## a-GaGeSe (atomic ratio Ga:Ge:Se = 24:34:42)
r2SCAN+rVV10 results
remark: a learned potential made the glass; this method failed its lab check; its conductivities tend to be low
Allen-Feldman thermal conductivity at 600 K: 0.263 W m⁻¹ K⁻¹

## a-Al–B–O (20 at.% Al, 20 at.% B and 60 at.% O)
r2SCAN+rVV10 results
remark: a learned potential made the glass; this method failed its lab check; its conductivities tend to be low
Allen-Feldman thermal conductivity at 100 K: 0.413 W m⁻¹ K⁻¹
Allen-Feldman thermal conductivity at 150 K: 0.604 W m⁻¹ K⁻¹
Allen-Feldman thermal conductivity at 200 K: 0.746 W m⁻¹ K⁻¹
Allen-Feldman thermal conductivity at 250 K: 0.852 W m⁻¹ K⁻¹
Allen-Feldman thermal conductivity at 400 K: 1.04 W m⁻¹ K⁻¹
Allen-Feldman thermal conductivity at 500 K: 1.11 W m⁻¹ K⁻¹

## a-Ti–Hf–Lu–O (21.2 at.% Ti, 8.2 at.% Hf, 4.8 at.% Lu and 65.9 at.% O)
r2SCAN+rVV10 results
remark: a learned potential made the glass; this method failed its lab check; its conductivities tend to be low
Allen-Feldman thermal conductivity at 600 K: 1.16 W m⁻¹ K⁻¹

## amorphous Zr72Zn28 oxide
r2SCAN+rVV10 results
remark: a learned potential made the glass; this method failed its lab check; its conductivities tend to be low
Allen-Feldman thermal conductivity at 600 K: 1.16 W m⁻¹ K⁻¹

## a-Ta–Nb–Si–O (15.7 at.% Ta, 10.4 at.% Nb, 2.9 at.% Si and 71 at.% O)
r2SCAN+rVV10 results
remark: a learned potential made the glass; this method failed its lab check; its conductivities tend to be low
Allen-Feldman thermal conductivity at 100 K: 0.348 W m⁻¹ K⁻¹
Allen-Feldman thermal conductivity at 150 K: 0.469 W m⁻¹ K⁻¹
Allen-Feldman thermal conductivity at 200 K: 0.553 W m⁻¹ K⁻¹
Allen-Feldman thermal conductivity at 250 K: 0.614 W m⁻¹ K⁻¹
Allen-Feldman thermal conductivity at 400 K: 0.720 W m⁻¹ K⁻¹
Allen-Feldman thermal conductivity at 500 K: 0.756 W m⁻¹ K⁻¹

## a-Si–Sr–Ca–O (22.8 at.% Si, 12.7 at.% Sr, 3.1 at.% Ca and 61.4 at.% O)
r2SCAN+rVV10 results
remark: a learned potential made the glass; this method failed its lab check; its conductivities tend to be low
Allen-Feldman thermal conductivity at 100 K: 0.375 W m⁻¹ K⁻¹
Allen-Feldman thermal conductivity at 150 K: 0.479 W m⁻¹ K⁻¹
Allen-Feldman thermal conductivity at 200 K: 0.548 W m⁻¹ K⁻¹
Allen-Feldman thermal conductivity at 250 K: 0.596 W m⁻¹ K⁻¹
Allen-Feldman thermal conductivity at 400 K: 0.681 W m⁻¹ K⁻¹
Allen-Feldman thermal conductivity at 500 K: 0.712 W m⁻¹ K⁻¹

## a-Y–Sc–Zr–Hf–O (24.4 at.% Y, 8.1 at.% Sc, 3.5 at.% Zr, 2.7 at.% Hf and 61.2 at.% O)
r2SCAN+rVV10 results
remark: a learned potential made the glass; this method failed its lab check; its conductivities tend to be low
Allen-Feldman thermal conductivity at 100 K: 0.486 W m⁻¹ K⁻¹
Allen-Feldman thermal conductivity at 150 K: 0.675 W m⁻¹ K⁻¹
Allen-Feldman thermal conductivity at 200 K: 0.803 W m⁻¹ K⁻¹
Allen-Feldman thermal conductivity at 250 K: 0.889 W m⁻¹ K⁻¹
Allen-Feldman thermal conductivity at 400 K: 1.02 W m⁻¹ K⁻¹
Allen-Feldman thermal conductivity at 500 K: 1.05 W m⁻¹ K⁻¹

## a-BC (atomic ratio B:C = 55:45, 1.719 g/cc)
r2SCAN+rVV10 results
remark: a learned potential made the glass; this method failed its lab check; its conductivities tend to be low
Allen-Feldman thermal conductivity at 100 K: 0.383 W m⁻¹ K⁻¹
Allen-Feldman thermal conductivity at 150 K: 0.661 W m⁻¹ K⁻¹
Allen-Feldman thermal conductivity at 200 K: 0.921 W m⁻¹ K⁻¹
Allen-Feldman thermal conductivity at 250 K: 1.14 W m⁻¹ K⁻¹
Allen-Feldman thermal conductivity at 400 K: 1.56 W m⁻¹ K⁻¹
Allen-Feldman thermal conductivity at 500 K: 1.72 W m⁻¹ K⁻¹

## a-AsSe (atomic ratio As:Se = 11:89)
r2SCAN+rVV10 results
remark: a learned potential made the glass; this method failed its lab check; its conductivities tend to be low
Allen-Feldman thermal conductivity at 100 K: 0.126 W m⁻¹ K⁻¹
Allen-Feldman thermal conductivity at 150 K: 0.132 W m⁻¹ K⁻¹
Allen-Feldman thermal conductivity at 200 K: 0.135 W m⁻¹ K⁻¹
Allen-Feldman thermal conductivity at 250 K: 0.137 W m⁻¹ K⁻¹
Allen-Feldman thermal conductivity at 400 K: 0.138 W m⁻¹ K⁻¹
Allen-Feldman thermal conductivity at 500 K: 0.139 W m⁻¹ K⁻¹

## a-Nb–Ta–Ti–O (22.5 at.% Nb, 4.3 at.% Ta, 2 at.% Ti and 71.1 at.% O)
r2SCAN+rVV10 results
remark: a learned potential made the glass; this method failed its lab check; its conductivities tend to be low
Allen-Feldman thermal conductivity at 600 K: 0.870 W m⁻¹ K⁻¹

## a-Hf–Y–O (30.2 at.% Hf, 3.7 at.% Y and 66 at.% O)
r2SCAN+rVV10 results
remark: a learned potential made the glass; this method failed its lab check; its conductivities tend to be low
Allen-Feldman thermal conductivity at 600 K: 1.03 W m⁻¹ K⁻¹

## a-Si–Ti–Al–O (23.7 at.% Si, 7.1 at.% Ti, 3 at.% Al and 66.2 at.% O)
r2SCAN+rVV10 results
remark: a learned potential made the glass; this method failed its lab check; its conductivities tend to be low
Allen-Feldman thermal conductivity at 100 K: 0.449 W m⁻¹ K⁻¹
Allen-Feldman thermal conductivity at 150 K: 0.618 W m⁻¹ K⁻¹
Allen-Feldman thermal conductivity at 200 K: 0.733 W m⁻¹ K⁻¹
Allen-Feldman thermal conductivity at 250 K: 0.817 W m⁻¹ K⁻¹
Allen-Feldman thermal conductivity at 400 K: 0.966 W m⁻¹ K⁻¹
Allen-Feldman thermal conductivity at 500 K: 1.02 W m⁻¹ K⁻¹

## a-Bi–Ta–Te–O (14 at.% Bi, 4.2 at.% Ta, 16.8 at.% Te and 65 at.% O)
r2SCAN+rVV10 results
remark: a learned potential made the glass; this method failed its lab check; its conductivities tend to be low
Allen-Feldman thermal conductivity at 100 K: 0.287 W m⁻¹ K⁻¹
Allen-Feldman thermal conductivity at 150 K: 0.370 W m⁻¹ K⁻¹
Allen-Feldman thermal conductivity at 200 K: 0.430 W m⁻¹ K⁻¹
Allen-Feldman thermal conductivity at 250 K: 0.472 W m⁻¹ K⁻¹
Allen-Feldman thermal conductivity at 400 K: 0.541 W m⁻¹ K⁻¹
Allen-Feldman thermal conductivity at 500 K: 0.563 W m⁻¹ K⁻¹

## a-Ta–Si–Te–O (16.5 at.% Ta, 3.1 at.% Si, 11 at.% Te and 69.4 at.% O)
r2SCAN+rVV10 results
remark: a learned potential made the glass; this method failed its lab check; its conductivities tend to be low
Allen-Feldman thermal conductivity at 100 K: 0.312 W m⁻¹ K⁻¹
Allen-Feldman thermal conductivity at 150 K: 0.414 W m⁻¹ K⁻¹
Allen-Feldman thermal conductivity at 200 K: 0.486 W m⁻¹ K⁻¹
Allen-Feldman thermal conductivity at 250 K: 0.540 W m⁻¹ K⁻¹
Allen-Feldman thermal conductivity at 400 K: 0.632 W m⁻¹ K⁻¹
Allen-Feldman thermal conductivity at 500 K: 0.664 W m⁻¹ K⁻¹

## amorphous As20Ge20Se33Te27
r2SCAN+rVV10 results
remark: a learned potential made the glass; this method failed its lab check; its conductivities tend to be low
Allen-Feldman thermal conductivity at 100 K: 0.125 W m⁻¹ K⁻¹
Allen-Feldman thermal conductivity at 150 K: 0.132 W m⁻¹ K⁻¹
Allen-Feldman thermal conductivity at 200 K: 0.135 W m⁻¹ K⁻¹
Allen-Feldman thermal conductivity at 250 K: 0.136 W m⁻¹ K⁻¹
Allen-Feldman thermal conductivity at 400 K: 0.137 W m⁻¹ K⁻¹
Allen-Feldman thermal conductivity at 500 K: 0.138 W m⁻¹ K⁻¹

## a-SnGeSbTe (atomic ratio Sn:Ge:Sb:Te = 12:30:19:39)
r2SCAN+rVV10 results
remark: a learned potential made the glass; this method failed its lab check; its conductivities tend to be low
Allen-Feldman thermal conductivity at 600 K: 0.164 W m⁻¹ K⁻¹

## a-Si–La–B–O (21.7 at.% Si, 10.7 at.% La, 3.2 at.% B and 64.3 at.% O)
r2SCAN+rVV10 results
remark: a learned potential made the glass; this method failed its lab check; its conductivities tend to be low
Allen-Feldman thermal conductivity at 100 K: 0.353 W m⁻¹ K⁻¹
Allen-Feldman thermal conductivity at 150 K: 0.465 W m⁻¹ K⁻¹
Allen-Feldman thermal conductivity at 200 K: 0.542 W m⁻¹ K⁻¹
Allen-Feldman thermal conductivity at 250 K: 0.598 W m⁻¹ K⁻¹
Allen-Feldman thermal conductivity at 400 K: 0.697 W m⁻¹ K⁻¹
Allen-Feldman thermal conductivity at 500 K: 0.733 W m⁻¹ K⁻¹

## amorphous Sb22Te59Se19
r2SCAN+rVV10 results
remark: a learned potential made the glass; this method failed its lab check; its conductivities tend to be low
Allen-Feldman thermal conductivity at 600 K: 0.161 W m⁻¹ K⁻¹

## amorphous Ta72Ga17Hf11 oxide
r2SCAN+rVV10 results
remark: a learned potential made the glass; this method failed its lab check; its conductivities tend to be low
Allen-Feldman thermal conductivity at 100 K: 0.367 W m⁻¹ K⁻¹
Allen-Feldman thermal conductivity at 150 K: 0.488 W m⁻¹ K⁻¹
Allen-Feldman thermal conductivity at 200 K: 0.576 W m⁻¹ K⁻¹
Allen-Feldman thermal conductivity at 250 K: 0.641 W m⁻¹ K⁻¹
Allen-Feldman thermal conductivity at 400 K: 0.756 W m⁻¹ K⁻¹
Allen-Feldman thermal conductivity at 500 K: 0.795 W m⁻¹ K⁻¹

## a-SiN:H (65 at.% Si, 16 at.% N and 19 at.% H, 2.004 g/cc)
r2SCAN+rVV10 results
remark: a learned potential made the glass; this method failed its lab check; its conductivities tend to be low
Allen-Feldman thermal conductivity at 600 K: 0.613 W m⁻¹ K⁻¹

## amorphous Sn76Mg18Ga6 oxide
r2SCAN+rVV10 results
remark: a learned potential made the glass; this method failed its lab check; its conductivities tend to be low
Allen-Feldman thermal conductivity at 100 K: 0.430 W m⁻¹ K⁻¹
Allen-Feldman thermal conductivity at 150 K: 0.587 W m⁻¹ K⁻¹
Allen-Feldman thermal conductivity at 200 K: 0.698 W m⁻¹ K⁻¹
Allen-Feldman thermal conductivity at 250 K: 0.776 W m⁻¹ K⁻¹
Allen-Feldman thermal conductivity at 400 K: 0.899 W m⁻¹ K⁻¹
Allen-Feldman thermal conductivity at 500 K: 0.937 W m⁻¹ K⁻¹

## a-Si–K–P–O (18.9 at.% Si, 11.3 at.% K, 7.5 at.% P and 62.3 at.% O)
r2SCAN+rVV10 results
remark: a learned potential made the glass; this method failed its lab check; its conductivities tend to be low
Allen-Feldman thermal conductivity at 600 K: 0.622 W m⁻¹ K⁻¹

## a-Ta–Ti–Si–O (22.5 at.% Ta, 4.1 at.% Ti, 3 at.% Si and 70.4 at.% O)
r2SCAN+rVV10 results
remark: a learned potential made the glass; this method failed its lab check; its conductivities tend to be low
Allen-Feldman thermal conductivity at 600 K: 0.823 W m⁻¹ K⁻¹

## a-GeTeS (atomic ratio Ge:Te:S = 5:52:43)
r2SCAN+rVV10 results
remark: a learned potential made the glass; this method failed its lab check; its conductivities tend to be low
Allen-Feldman thermal conductivity at 100 K: 0.126 W m⁻¹ K⁻¹
Allen-Feldman thermal conductivity at 150 K: 0.132 W m⁻¹ K⁻¹
Allen-Feldman thermal conductivity at 200 K: 0.134 W m⁻¹ K⁻¹
Allen-Feldman thermal conductivity at 250 K: 0.135 W m⁻¹ K⁻¹
Allen-Feldman thermal conductivity at 400 K: 0.137 W m⁻¹ K⁻¹
Allen-Feldman thermal conductivity at 500 K: 0.137 W m⁻¹ K⁻¹